Relaxed structures from a DFT study of Mg on Al's site next to interstitial H in Al2O3 (R-3c)

They can include metastable forms and reference structures, such as a clean host or a free molecule. Learned potentials proposed many of the starting structures, and made any amorphous part.

A periodic cell (Al75HMgO114, charge -2), relaxed in HSE06:
191
Lattice="4.7596 10.9917 -4.3321 7.1393 -9.6178 -4.3321 -11.8989 -1.374 -4.3321" pbc="T T T"
Al -0.003 0.003 -10.979
Al -0.008 -2.733 -10.577
Al -2.376 1.363 -10.582
Al 2.373 1.368 -10.585
O -3.108 -5.389 -9.752
O -0.918 -4.139 -9.77
O -3.106 -2.867 -9.765
O 1.661 -2.871 -9.763
O 4.033 -1.259 -9.752
O -3.337 -0.006 -9.789
O 6.218 0.003 -9.751
O -0.73 1.291 -9.766
O 4.034 1.263 -9.75
O -3.112 2.86 -9.751
O 1.659 2.874 -9.765
O -0.925 4.126 -9.753
O -0.731 -1.266 -9.735
O 1.473 0.007 -9.734
O -3.114 5.378 -9.745
Al -4.752 -5.503 -8.902
Al -0.003 -5.495 -8.904
Al -2.39 -1.365 -8.877
Al 2.37 -1.373 -8.918
Al 7.145 -1.368 -8.905
Al -4.763 2.748 -8.902
Al 0.003 2.742 -8.926
Al 4.76 2.745 -8.904
Al -2.392 6.869 -8.904
Al -4.756 -8.259 -8.428
Al -2.371 -4.114 -8.427
Al 2.378 -4.115 -8.418
Al -4.76 -0.007 -8.433
Al 4.76 -0.003 -8.427
Al 9.529 0.009 -8.431
Al -2.382 4.123 -8.423
Al 2.374 4.121 -8.425
Al -4.774 8.251 -8.421
Al -0.025 -0.005 -8.146
O -3.913 -1.409 -7.654
O -1.803 -0.024 -7.719
O -3.834 -9.623 -7.575
O -6.411 -8.353 -7.593
O -1.649 -8.36 -7.584
O -4.032 -6.766 -7.585
O 0.728 -6.767 -7.579
O -6.216 -5.503 -7.585
O -1.46 -5.511 -7.592
O 3.299 -5.483 -7.57
O -4.031 -4.25 -7.587
O 0.732 -4.259 -7.578
O 5.499 -4.232 -7.58
O -1.614 -2.668 -7.637
O 3.155 -2.652 -7.588
O -6.413 -2.642 -7.579
O 7.87 -2.637 -7.585
O 0.996 -1.496 -7.623
O 5.689 -1.375 -7.587
O 10.44 -1.373 -7.59
O -6.413 -0.106 -7.584
O 3.12 -0.113 -7.582
O 7.869 -0.113 -7.595
O -4.068 1.51 -7.587
O 5.492 1.489 -7.593
O 10.252 1.487 -7.578
O 0.801 1.6 -7.634
O 8.062 2.75 -7.59
O -6.234 2.759 -7.579
O -1.46 2.766 -7.583
O 3.318 2.757 -7.581
O -4.043 4.025 -7.592
O 0.723 4.049 -7.584
O 5.494 4.014 -7.58
O -6.414 5.611 -7.585
O -1.662 5.612 -7.576
O 3.106 5.596 -7.575
O -3.84 6.877 -7.582
O 0.913 6.862 -7.555
O -6.414 8.138 -7.569
O -1.65 8.133 -7.581
O -4.026 9.728 -7.583
Al -7.135 -6.876 -6.739
Al -2.383 -6.875 -6.742
Al 2.381 -6.863 -6.732
Al -0.021 -2.775 -6.713
Al 4.781 -2.754 -6.736
Al -4.743 -2.746 -6.742
Al 9.521 -2.744 -6.739
Al -7.141 1.374 -6.739
Al -2.416 1.386 -6.732
Al 2.405 1.38 -6.729
Al 7.143 1.373 -6.746
Al -4.766 5.503 -6.739
Al -0.007 5.509 -6.734
Al 4.756 5.495 -6.736
Al -2.377 9.619 -6.742
H -0.051 -0.006 -6.507
Al 2.386 -9.613 -6.262
Al -4.761 -5.49 -6.256
Al 0.003 -5.513 -6.259
Al 4.768 -5.501 -6.255
Al -7.133 -1.376 -6.259
Al 2.402 -1.409 -6.267
Al 7.145 -1.368 -6.257
Al -9.523 2.746 -6.258
Al -4.774 2.76 -6.256
Al -0.002 2.78 -6.275
Al 4.769 2.756 -6.259
Al -2.382 6.874 -6.258
Al 2.376 6.872 -6.258
Al 7.138 6.868 -6.253
Mg -2.397 -1.37 -6.214
O 4.033 -9.727 -5.415
O 1.649 -8.135 -5.409
O 6.416 -8.138 -5.432
O -0.918 -6.882 -5.418
O 3.841 -6.87 -5.409
O -3.109 -5.619 -5.416
O 1.658 -5.621 -5.41
O 6.419 -5.61 -5.415
O -0.723 -4.071 -5.407
O -5.53 -4.03 -5.42
O 4.05 -4.021 -5.406
O -3.381 -2.842 -5.382
O 1.504 -2.787 -5.413
O 6.23 -2.752 -5.417
O -8.064 -2.747 -5.411
O -10.247 -1.485 -5.418
O -5.493 -1.479 -5.413
O 4.051 -1.499 -5.415
O -7.871 0.111 -5.414
O 1.784 0.101 -5.373
O 6.385 0.114 -5.447
O -3.152 0.233 -5.382
O -10.438 1.372 -5.414
O -5.701 1.385 -5.412
O 3.865 1.396 -5.413
O -0.984 1.516 -5.361
O -7.875 2.636 -5.415
O 1.654 2.639 -5.417
O 6.406 2.646 -5.421
O -3.148 2.703 -5.419
O -5.498 4.239 -5.416
O 4.03 4.238 -5.415
O -0.727 4.261 -5.414
O -3.302 5.505 -5.416
O 1.461 5.499 -5.403
O 6.214 5.494 -5.414
O -0.732 6.769 -5.412
O 4.031 6.758 -5.411
O 6.416 8.348 -5.399
O 1.651 8.359 -5.414
O 3.84 9.621 -5.428
O -0.68 -1.639 -5.318
Al -0.011 -0.006 -4.864
Al 4.774 -8.249 -4.573
Al -2.379 -4.126 -4.578
Al 2.396 -4.134 -4.569
Al -9.526 -0.008 -4.571
Al -4.757 0.013 -4.577
Al 4.76 0.001 -4.575
Al -2.383 4.132 -4.573
Al 2.38 4.117 -4.571
Al 4.758 8.257 -4.568
Al 2.385 -6.876 -4.092
Al -4.754 -2.763 -4.102
Al 0.021 -2.746 -4.059
Al 4.768 -2.749 -4.087
Al -7.144 1.372 -4.095
Al -2.39 1.386 -4.086
Al 2.378 1.36 -4.077
Al 0.005 5.498 -4.093
Al 4.754 5.505 -4.091
O -4.032 -1.259 -3.251
O -1.463 -0.008 -3.276
O 0.734 1.273 -3.265
O 3.104 5.383 -3.252
O 3.112 -5.39 -3.247
O 0.932 -4.133 -3.236
O -1.655 -2.887 -3.226
O 3.122 -2.869 -3.237
O 0.766 -1.282 -3.225
O -6.219 0.002 -3.25
O 3.324 0.002 -3.233
O -4.042 1.278 -3.222
O -1.667 2.878 -3.23
O 3.108 2.86 -3.248
O 0.922 4.12 -3.249
Al -2.369 -1.371 -2.424
Al 2.387 -1.374 -2.401
Al -0.001 2.734 -2.416
Al 0.009 -0.008 -2.021

A periodic cell (Al75HMgO114), relaxed in HSE06:
191
Lattice="4.7596 10.9917 -4.3321 7.1393 -9.6178 -4.3321 -11.8989 -1.374 -4.3321" pbc="T T T"
Al -0.003 -0.001 -11.071
Al -0.001 -2.749 -10.591
Al -2.379 1.376 -10.593
Al 2.374 1.371 -10.584
O -3.295 -0.006 -9.754
O -3.108 2.865 -9.757
O -3.103 5.392 -9.758
O -3.113 -5.381 -9.741
O -0.92 -4.123 -9.745
O -3.106 -2.862 -9.747
O 1.651 -2.861 -9.747
O -0.727 -1.264 -9.748
O 4.031 -1.261 -9.742
O 1.454 -0.002 -9.743
O 6.215 -0.001 -9.738
O -0.732 1.26 -9.749
O 4.031 1.262 -9.746
O 1.648 2.859 -9.742
O -0.921 4.122 -9.75
Al -4.764 -5.496 -8.905
Al -0.002 -5.508 -8.911
Al -2.371 -1.384 -8.905
Al 2.379 -1.375 -8.902
Al 7.142 -1.374 -8.9
Al 0 2.743 -8.908
Al 4.754 2.748 -8.9
Al -4.765 2.768 -8.935
Al -2.383 6.874 -8.907
Al -4.731 -0.011 -8.46
Al -4.763 -8.243 -8.425
Al -2.378 -4.128 -8.421
Al 2.381 -4.124 -8.425
Al 0.001 -0.004 -8.426
Al 4.755 -0.002 -8.419
Al 9.521 -0.002 -8.415
Al -2.361 4.132 -8.434
Al 2.376 4.121 -8.42
Al -4.761 8.247 -8.424
O -3.847 -9.622 -7.58
O -6.413 -8.356 -7.582
O -1.677 -8.363 -7.56
O -4.035 -6.757 -7.578
O 0.744 -6.798 -7.619
O -6.217 -5.495 -7.582
O -1.455 -5.495 -7.564
O 3.298 -5.502 -7.585
O -4.03 -4.234 -7.577
O 0.732 -4.249 -7.584
O 5.472 -4.228 -7.583
O -6.411 -2.649 -7.571
O -1.643 -2.643 -7.581
O 3.106 -2.635 -7.58
O 7.867 -2.63 -7.58
O -3.821 -1.381 -7.583
O 0.923 -1.377 -7.582
O 5.68 -1.374 -7.58
O 10.442 -1.374 -7.578
O -6.321 -0.161 -7.552
O -1.647 -0.117 -7.58
O 3.106 -0.109 -7.576
O 7.868 -0.111 -7.584
O -4.013 1.486 -7.594
O 0.723 1.481 -7.59
O 5.484 1.485 -7.582
O 10.246 1.486 -7.579
O -1.456 2.746 -7.587
O 3.302 2.748 -7.58
O 8.06 2.749 -7.583
O -6.13 2.839 -7.621
O -3.988 4.048 -7.59
O 0.723 4.012 -7.587
O 5.487 4.01 -7.583
O -6.405 5.625 -7.586
O -1.644 5.618 -7.586
O 3.111 5.605 -7.579
O -3.833 6.88 -7.582
O 0.927 6.863 -7.577
O -6.412 8.136 -7.582
O -1.65 8.136 -7.577
O -4.042 9.723 -7.563
Mg -7.257 1.438 -6.879
Al 7.135 1.373 -6.751
Al -7.141 -6.867 -6.746
Al -2.388 -6.868 -6.732
Al 2.377 -6.877 -6.743
Al 0.007 -2.755 -6.741
Al 9.521 -2.753 -6.737
Al -4.758 -2.745 -6.739
Al 4.756 -2.744 -6.736
Al -2.372 1.367 -6.741
Al 2.371 1.38 -6.74
Al -4.756 5.518 -6.744
Al 0.001 5.493 -6.736
Al 4.766 5.499 -6.74
Al -2.384 9.621 -6.738
Al -4.76 -5.494 -6.259
Al -0.005 -5.5 -6.262
Al 4.754 -5.494 -6.258
Al -2.372 -1.384 -6.259
Al 2.382 -1.371 -6.256
Al 7.141 -1.378 -6.258
Al -9.534 2.746 -6.254
Al -4.713 2.821 -6.331
Al -0.011 2.75 -6.269
Al 4.755 2.75 -6.253
Al -2.377 6.874 -6.257
Al 2.382 6.865 -6.254
Al 7.144 6.884 -6.27
Al 2.377 -9.617 -6.209
Al -7.141 -1.357 -6.237
H -5.556 0.659 -6.239
O -5.535 1.289 -5.474
O 1.628 2.634 -5.451
O 4.032 -9.733 -5.404
O 1.649 -8.131 -5.408
O 6.403 -8.132 -5.417
O -0.921 -6.873 -5.417
O 3.832 -6.872 -5.418
O -3.109 -5.609 -5.411
O 1.646 -5.614 -5.427
O 6.399 -5.607 -5.409
O -5.487 -4.008 -5.411
O -0.725 -4.012 -5.415
O 4.026 -4.008 -5.417
O -3.298 -2.753 -5.41
O -8.062 -2.745 -5.413
O 1.459 -2.749 -5.421
O 6.215 -2.748 -5.415
O -10.253 -1.486 -5.417
O -5.471 -1.48 -5.392
O -0.725 -1.491 -5.415
O 4.032 -1.481 -5.41
O -7.87 0.083 -5.353
O -3.095 0.094 -5.398
O 1.647 0.111 -5.414
O 6.416 0.108 -5.425
O -10.457 1.373 -5.407
O -0.927 1.372 -5.419
O 3.843 1.382 -5.396
O -7.891 2.646 -5.367
O -3.106 2.639 -5.424
O 6.415 2.634 -5.423
O -5.479 4.229 -5.421
O -0.738 4.238 -5.424
O 4.031 4.234 -5.407
O -3.303 5.503 -5.415
O 1.452 5.497 -5.416
O 6.224 5.515 -5.448
O -0.729 6.763 -5.413
O 4.034 6.762 -5.415
O 1.657 8.352 -5.408
O 6.413 8.362 -5.418
O 3.838 9.619 -5.413
Al 4.76 -8.242 -4.572
Al -2.373 -4.125 -4.571
Al 2.376 -4.123 -4.581
Al -9.532 -0.009 -4.569
Al -0.007 -0.005 -4.573
Al 4.774 0 -4.556
Al -2.381 4.125 -4.575
Al 2.35 4.115 -4.574
Al 4.764 8.249 -4.573
Al -4.682 -0.072 -4.456
Al 2.378 -6.868 -4.093
Al -4.76 -2.776 -4.088
Al 0.002 -2.747 -4.094
Al 4.758 -2.747 -4.09
Al -7.211 1.35 -4.102
Al -2.367 1.378 -4.093
Al 2.349 1.373 -4.102
Al -0.017 5.508 -4.088
Al 4.766 5.51 -4.096
O 3.11 -5.379 -3.262
O 0.923 -4.119 -3.261
O 3.106 -2.853 -3.253
O 0.731 -1.261 -3.252
O 0.702 1.256 -3.255
O -1.657 2.862 -3.252
O 2.928 2.882 -3.296
O -1.647 -2.864 -3.246
O -4.024 -1.293 -3.215
O -6.204 0.008 -3.245
O -1.464 -0.008 -3.247
O 3.312 0.022 -3.241
O -4.015 1.246 -3.236
O 0.869 4.157 -3.24
O 3.112 5.384 -3.243
Al -2.366 -1.384 -2.391
Al 2.384 -1.364 -2.407
Al -0.005 2.757 -2.41
Al -0.004 0.005 -1.929

A periodic cell (Al75HMgO114, charge +1, net moment 1 μB), relaxed in HSE06:
191
Lattice="4.7596 10.9917 -4.3321 7.1393 -9.6178 -4.3321 -11.8989 -1.374 -4.3321" pbc="T T T"
Al 0.004 0.001 -11.077
Al 0.001 -2.749 -10.589
Al -2.373 1.376 -10.595
Al 2.382 1.372 -10.584
O 1.651 -2.852 -9.751
O -0.724 -1.267 -9.758
O -3.301 -0.012 -9.762
O -0.727 1.256 -9.752
O -0.931 4.097 -9.75
O -3.116 -5.373 -9.75
O -0.931 -4.115 -9.745
O -3.12 -2.843 -9.731
O 4.03 -1.268 -9.746
O 1.457 -0.004 -9.748
O 6.217 -0.012 -9.733
O 4.007 1.252 -9.71
O -3.122 2.836 -9.728
O 1.651 2.858 -9.747
O -3.118 5.362 -9.745
Al -4.763 -5.501 -8.908
Al -0.009 -5.505 -8.9
Al -2.354 -1.37 -8.908
Al 2.383 -1.376 -8.908
Al 7.122 -1.38 -8.9
Al 0.005 2.737 -8.908
Al 4.749 2.746 -8.904
Al -4.78 2.765 -8.908
Al -2.394 6.841 -8.901
Al -4.76 0.001 -8.567
Al -4.758 -8.249 -8.424
Al -2.383 -4.125 -8.425
Al 2.377 -4.116 -8.426
Al 0.02 -0.002 -8.435
Al 4.748 -0.002 -8.423
Al 9.514 0.021 -8.41
Al -2.376 4.107 -8.424
Al 2.378 4.12 -8.426
Al -4.765 8.242 -8.42
O -3.837 -9.618 -7.582
O -6.417 -8.357 -7.583
O -1.644 -8.362 -7.577
O -4.03 -6.764 -7.583
O 0.737 -6.753 -7.56
O -6.219 -5.509 -7.589
O -1.46 -5.495 -7.579
O 3.299 -5.486 -7.576
O -4.032 -4.242 -7.586
O 0.726 -4.235 -7.581
O 5.491 -4.238 -7.584
O -6.429 -2.652 -7.616
O -1.66 -2.632 -7.574
O 3.11 -2.638 -7.586
O 7.871 -2.628 -7.589
O 0.927 -1.378 -7.583
O 5.681 -1.374 -7.577
O 10.425 -1.369 -7.593
O -1.631 -0.126 -7.608
O 3.109 -0.117 -7.571
O 7.867 -0.112 -7.591
O 0.738 1.485 -7.584
O 5.484 1.487 -7.584
O 10.244 1.492 -7.585
O -1.45 2.74 -7.584
O 8.064 2.749 -7.584
O -6.213 2.759 -7.591
O 3.302 2.75 -7.569
O -4.033 3.996 -7.577
O 0.729 4.01 -7.581
O 5.482 4.012 -7.568
O -6.419 5.611 -7.581
O -1.66 5.592 -7.579
O 3.104 5.611 -7.584
O -3.844 6.861 -7.584
O 0.914 6.87 -7.594
O -6.416 8.13 -7.586
O -1.661 8.111 -7.579
O -4.037 9.722 -7.579
O -3.89 -1.326 -7.52
O -6.326 -0.087 -7.497
O -4.044 1.409 -7.517
Al -4.799 -2.808 -6.751
Al 7.135 1.374 -6.8
Al -7.143 -6.873 -6.739
Al -2.375 -6.88 -6.743
Al 2.359 -6.781 -6.661
Al 0.019 -2.755 -6.741
Al 4.757 -2.753 -6.746
Al 9.519 -2.745 -6.74
Al -7.166 1.428 -6.706
Al -2.316 1.361 -6.745
Al 2.385 1.37 -6.738
Al -4.766 5.512 -6.737
Al -0.006 5.496 -6.743
Al 4.753 5.501 -6.738
Al -2.391 9.613 -6.737
Al 2.306 -9.606 -6.27
Al -4.757 -5.536 -6.259
Al -0.021 -5.491 -6.254
Al 4.77 -5.493 -6.261
Al 2.383 -1.378 -6.264
Al 7.137 -1.383 -6.259
Al -4.757 2.817 -6.254
Al 0.028 2.762 -6.258
Al 4.75 2.755 -6.257
Al -2.382 6.865 -6.256
Al 2.376 6.861 -6.277
Al 7.133 6.868 -6.255
Al -7.189 -1.42 -6.236
Al -2.316 -1.405 -6.242
Al -9.531 2.757 -6.25
Mg -4.763 -0.034 -5.999
O 1.631 8.375 -5.451
O 4.019 -9.707 -5.442
O 1.655 -8.107 -5.391
O 6.412 -8.129 -5.416
O -0.926 -6.871 -5.41
O 3.831 -6.855 -5.414
O -3.107 -5.614 -5.418
O 1.635 -5.589 -5.395
O 6.413 -5.611 -5.42
O -5.498 -4.079 -5.421
O -0.735 -4.005 -5.416
O 4.03 -4.016 -5.416
O -8.087 -2.783 -5.415
O 1.466 -2.753 -5.416
O 6.216 -2.755 -5.423
O -3.309 -2.742 -5.406
O -5.562 -1.646 -5.437
O -10.233 -1.481 -5.414
O -0.689 -1.493 -5.413
O 4.026 -1.498 -5.423
O -7.843 0.109 -5.404
O -2.959 0.098 -5.416
O 1.674 0.113 -5.41
O 6.4 0.114 -5.427
O -10.441 1.374 -5.414
O -0.87 1.389 -5.417
O 3.864 1.373 -5.39
O -5.691 1.505 -5.373
O -7.891 2.648 -5.412
O -3.102 2.626 -5.413
O 1.671 2.638 -5.413
O 6.417 2.643 -5.425
O -0.724 4.233 -5.416
O 4.03 4.24 -5.411
O -5.496 4.264 -5.414
O -3.304 5.489 -5.417
O 1.456 5.501 -5.419
O 6.208 5.504 -5.414
O -0.73 6.755 -5.415
O 4.019 6.766 -5.416
O 6.398 8.352 -5.417
O 3.848 9.635 -5.404
Al 4.756 -8.234 -4.583
Al -2.388 -4.124 -4.576
Al 2.382 -4.116 -4.565
Al -9.506 0.011 -4.562
Al 0.033 -0.001 -4.574
Al 4.75 -0.035 -4.576
Al -2.375 4.12 -4.572
Al 2.381 4.13 -4.57
Al 4.758 8.242 -4.568
Al 2.37 -6.868 -4.061
Al -4.812 -2.782 -4.147
Al 0.01 -2.753 -4.094
Al 4.753 -2.77 -4.105
Al -2.333 1.357 -4.136
Al 2.395 1.383 -4.088
Al 0.001 5.495 -4.096
Al 4.749 5.504 -4.094
Al -7.087 1.318 -4.047
H -4.638 1.284 -4.009
O -1.652 2.849 -3.253
O 0.924 4.125 -3.251
O 3.104 5.389 -3.25
O 3.105 -5.388 -3.24
O 0.922 -4.122 -3.247
O -1.635 -2.856 -3.245
O 3.106 -2.867 -3.25
O 0.734 -1.259 -3.246
O -1.444 0.006 -3.246
O 3.319 0.003 -3.24
O -4.032 1.329 -3.235
O 0.743 1.264 -3.245
O 3.113 2.864 -3.244
O -4.002 -1.409 -3.089
O -6.252 0.005 -3.13
Al -2.273 -1.364 -2.364
Al 2.372 -1.389 -2.405
Al 0.003 2.752 -2.409
Al 0.032 0.024 -1.919

A periodic cell (Al75HMgO114), relaxed in HSE06:
191
Lattice="4.7596 10.9917 -4.3321 7.1393 -9.6178 -4.3321 -11.8989 -1.374 -4.3321" pbc="T T T"
Al -0.001 -0.004 -11.082
Al -0.002 -2.751 -10.593
Al -2.373 1.373 -10.599
Al 2.378 1.373 -10.587
O -0.721 -1.267 -9.758
O -3.301 -0.011 -9.759
O -0.726 1.258 -9.755
O -0.93 4.099 -9.751
O -3.116 -5.376 -9.747
O -0.93 -4.119 -9.741
O 1.649 -2.852 -9.749
O -3.119 -2.844 -9.727
O 4.021 -1.271 -9.745
O 1.455 -0.004 -9.749
O 6.199 -0.014 -9.724
O 3.995 1.251 -9.707
O -3.119 2.839 -9.73
O 1.649 2.859 -9.748
O -3.111 5.37 -9.743
Al -4.765 -5.501 -8.905
Al -0.009 -5.505 -8.898
Al -2.353 -1.368 -8.907
Al 2.382 -1.375 -8.907
Al 7.14 -1.372 -8.913
Al 0.005 2.74 -8.908
Al 4.767 2.737 -8.922
Al -4.776 2.76 -8.909
Al -2.358 6.861 -8.902
Al -4.76 -0.002 -8.555
Al -4.765 -8.25 -8.427
Al -2.387 -4.122 -8.423
Al 2.377 -4.116 -8.424
Al 0.021 -0.001 -8.44
Al 4.758 -0.006 -8.428
Al 9.516 0 -8.435
Al -2.375 4.118 -8.427
Al 2.385 4.122 -8.424
Al -4.762 8.237 -8.423
O -3.843 -9.62 -7.584
O -6.418 -8.36 -7.583
O -1.658 -8.358 -7.581
O -4.034 -6.765 -7.582
O 0.728 -6.746 -7.565
O -6.222 -5.513 -7.592
O -1.465 -5.493 -7.576
O 3.296 -5.481 -7.571
O -4.034 -4.243 -7.586
O 0.724 -4.232 -7.579
O 5.49 -4.239 -7.583
O -6.431 -2.653 -7.618
O -1.658 -2.629 -7.578
O 3.108 -2.639 -7.584
O 7.866 -2.638 -7.571
O 0.928 -1.377 -7.583
O 5.68 -1.378 -7.573
O 10.442 -1.371 -7.574
O -1.626 -0.123 -7.619
O 3.111 -0.118 -7.571
O 7.868 -0.116 -7.581
O 0.741 1.487 -7.588
O 5.485 1.487 -7.582
O 10.243 1.484 -7.585
O -1.448 2.746 -7.588
O 3.305 2.748 -7.571
O 8.064 2.749 -7.578
O -6.214 2.762 -7.592
O -4.032 4.001 -7.58
O 0.732 4.013 -7.582
O 5.485 4.01 -7.574
O -6.412 5.61 -7.58
O -1.654 5.597 -7.577
O 3.105 5.608 -7.58
O -3.84 6.863 -7.583
O 0.919 6.884 -7.583
O -6.412 8.13 -7.587
O -1.663 8.122 -7.575
O -4.046 9.723 -7.581
O -3.891 -1.323 -7.514
O -6.33 -0.085 -7.499
O -4.045 1.42 -7.526
Al -2.312 1.365 -6.75
Al 7.137 1.369 -6.8
Al -7.143 -6.874 -6.74
Al -2.381 -6.878 -6.741
Al 2.353 -6.794 -6.659
Al -4.803 -2.818 -6.714
Al 0.016 -2.753 -6.737
Al 4.758 -2.753 -6.745
Al 9.519 -2.745 -6.739
Al -7.165 1.427 -6.708
Al 2.387 1.37 -6.741
Al -4.761 5.516 -6.738
Al 0.003 5.512 -6.749
Al 4.752 5.5 -6.741
Al -2.395 9.619 -6.732
Al -4.758 -5.527 -6.253
Al -0.025 -5.489 -6.252
Al 4.765 -5.495 -6.262
Al 2.382 -1.378 -6.263
Al 7.137 -1.385 -6.264
Al -9.535 2.756 -6.251
Al -4.755 2.818 -6.259
Al 0.03 2.77 -6.259
Al 4.753 2.751 -6.265
Al -2.377 6.872 -6.259
Al 2.375 6.879 -6.257
Al 7.138 6.868 -6.253
Al -7.192 -1.419 -6.24
Al -2.32 -1.4 -6.242
Mg -4.756 -0.044 -5.952
O -2.939 0.127 -5.451
O 4.019 -9.709 -5.432
O 1.665 -8.122 -5.41
O 6.408 -8.13 -5.417
O -0.924 -6.874 -5.412
O 3.834 -6.854 -5.41
O -3.106 -5.615 -5.416
O 1.632 -5.59 -5.396
O 6.412 -5.611 -5.42
O -5.49 -4.077 -5.425
O -0.74 -4.004 -5.414
O 4.027 -4.016 -5.415
O -8.09 -2.78 -5.416
O 1.464 -2.753 -5.416
O 6.213 -2.756 -5.42
O -3.304 -2.737 -5.417
O -5.583 -1.648 -5.444
O -10.245 -1.485 -5.419
O -0.69 -1.49 -5.416
O 4.023 -1.498 -5.423
O -7.854 0.112 -5.412
O 1.672 0.114 -5.412
O 6.401 0.113 -5.423
O -10.445 1.373 -5.416
O -0.861 1.399 -5.42
O 3.864 1.371 -5.391
O -5.696 1.509 -5.38
O -7.895 2.649 -5.412
O -3.099 2.638 -5.422
O 1.675 2.639 -5.415
O 6.416 2.64 -5.425
O -0.723 4.238 -5.416
O 4.034 4.236 -5.412
O -5.495 4.265 -5.413
O -3.302 5.493 -5.417
O 1.459 5.498 -5.415
O 6.214 5.5 -5.416
O -0.727 6.756 -5.412
O 4.03 6.758 -5.413
O 1.67 8.341 -5.375
O 6.398 8.349 -5.418
O 3.837 9.623 -5.414
Al 4.749 -8.249 -4.587
Al -2.405 -4.115 -4.564
Al 2.378 -4.117 -4.563
Al -9.515 0.005 -4.567
Al 0.026 0.004 -4.57
Al 4.753 -0.036 -4.575
Al -2.374 4.121 -4.572
Al 2.384 4.13 -4.572
Al 4.753 8.247 -4.574
Al 2.372 -6.878 -4.071
Al -0.003 -2.752 -4.088
Al 4.753 -2.769 -4.103
Al -4.757 -2.638 -4.061
Al -2.338 1.349 -4.137
Al 2.393 1.382 -4.09
Al 0.003 5.498 -4.097
Al 4.753 5.507 -4.096
Al -7.102 1.323 -4.049
H -4.64 1.321 -4.025
O 0.735 -1.262 -3.251
O -4.033 1.375 -3.254
O -1.653 2.85 -3.256
O 3.104 -5.39 -3.242
O 0.921 -4.122 -3.247
O -1.642 -2.86 -3.243
O 3.105 -2.867 -3.249
O -4 -1.303 -3.152
O -1.44 0.008 -3.249
O 3.316 0.003 -3.243
O 0.745 1.263 -3.247
O 3.113 2.865 -3.246
O 0.924 4.122 -3.25
O 3.106 5.389 -3.25
O -6.291 0.017 -3.136
Al -2.386 -1.37 -2.404
Al 2.366 -1.387 -2.404
Al 0 2.745 -2.411
Al -4.798 -0.058 -2.036
Al 0 0.003 -1.924
